With r²SCAN, we obtain for Al12AuY4 (#229) an ε2 at 3 eV excluding the intraband (Drude) term of 18 and an ε2 at 5 eV excluding the intraband (Drude) term of 7.9.

Calculations on La2Au4InGa3 (P-4m2) with r²SCAN yield a density of states at the Fermi energy including spin-orbit interaction of 0.54 per eV per atom.